Computed values

When orthorhombic Ti2RaO5 (Pnma) is calculated with a search for surface states (r²SCAN), the calculated in-gap extent of unoccupied surface states below the bulk CBM is 0.05 eV, the calculated energy by which filled surface states extend into the bandgap is 0.00 eV and the calculated energy range of the band gap covered by surface states is 0.05 eV.
We ran a search for surface states (r²SCAN) on monoclinic AlGa3N4 (Pm) (remark: may differ on a face or cut of like energy) and found that its calculated in-gap extent of unoccupied surface states below the bulk CBM is 0.31 eV, its calculated energy by which filled surface states extend into the bandgap is 0.18 eV and its calculated energy range of the band gap covered by surface states is 0.49 eV.
We ran a search for surface states (r²SCAN) on orthorhombic VMg2N3 (Cmc21) and found that its calculated in-gap extent of unoccupied surface states below the bulk CBM is 0.00 eV, its calculated energy by which filled surface states extend into the bandgap is 0.03 eV and its calculated energy range of the band gap covered by surface states is 0.03 eV.
When sillenite-type Bi12GeO20 is calculated with a search for surface states (r²SCAN) (remark: may differ on a face or cut of like energy), the calculated in-gap extent of unoccupied surface states below the bulk CBM is 0.01 eV, the calculated energy by which filled surface states extend into the bandgap is 0.13 eV and the calculated energy range of the band gap covered by surface states is 0.14 eV.